DFT results

Mg₃Cd₂ZnSe₆ [P1, No. 1], ordered P1 structure with 50% unlike-atom pairs by LDA (remark: doubtful: it includes the strain energy of another functional's geometry) → energy relative to the Cm ordering with 40% unlike pairs -2.589 meV/atom